Calculated properties

Ba2MnSe3 (Cmcm, no. 63); r2SCAN+rVV10; field gradient Vzz (Mn) -2.92 ×10²¹ V/m²; field gradient's asymmetry (Mn) 0.36; quadrupole coupling size (Mn) 23.3 MHz; highest NQR line (Mn) 6.82 MHz
Ba4FePu3O12 (P-1); r2SCAN+U; mean Bader charge (Ba) 1.58 e; mean Bader charge (Fe) 1.91 e; mean Bader charge (Pu) 2.43 e; mean Bader charge (O) -1.29 e
Cu8Zn3 (C2/m); r2SCAN; states at the Fermi level per eV per atom of its element (Cu 3d) 0.085; states at the Fermi level per eV per atom of its element (Zn 3d) 0.008
K2Mg2Se2S (C2/m, no. 12); HSE06; theoretical least direct gap 3.55 eV; theoretical band gap with spin-orbit coupling 3.50 eV
KNaOsCl6 (P312, no. 149); r2SCAN+rVV10; electrons per atom (filled shells, K 3p) 6.0; band centre from the valence band top (filled shells, K 3p) -12.96 eV; electrons per atom (filled shells, Os 5d) 6.0; band centre from the valence band top (filled shells, Os 5d) -3.56 eV; electrons per atom (filled shells, Cl 3p) 5.5; band centre from the valence band top (filled shells, Cl 3p) -3.22 eV
Ca2LaNi6Zn9 (P6/mmm); r2SCAN; absorption of a small sphere in water (400 to 700 nm) 20 μm²/μm³; absorption of a small sphere in water (700 to 1350 nm) 5.7 μm²/μm³
CsSnBO3 (P213, no. 198), 119Sn Mössbauer spectrum; r2SCAN; isomer shift against CaSnO3 or SnO2 (Sn) 2.47 mm/s; quadrupole splitting (Sn) 2.17 mm/s; field gradient Vzz (Sn) -26.2 ×10²¹ V/m²; field gradient's asymmetry (Sn) 0.00
Mg3HfIr4 (P4/mmm, no. 123); r2SCAN; nearest neighbours (Mg–Ir) 2.70 Å; nearest neighbours (Hf–Ir) 2.73 Å